Simulation summary

compound  space group  theory  result
Bi2O2Se  P-3, trigonal  G0W0 with spin-orbit coupling  calculated band gap 1.95 eV
CdZr  P4mm, tetragonal  DFT-r2SCAN  density 7.77 g cm⁻³; cohesive energy of the solid 3.52 eV/atom; total DOS at the Fermi energy 0.679 per eV per atom